DFT results

A neutral Se vacancy in Bi2O2Se (I4/mmm) was studied in r2SCAN, where its net magnetic moment of the vacancy supercell relative to the pristine supercell equals 0.00 Bohr magnetons.
A neutral vacant O site (Va_O) in AuPaO4 (I4/mcm, tetragonal) was studied in r2SCAN, where its net magnetic moment of the vacancy supercell relative to the pristine supercell equals 0.00 Bohr magnetons.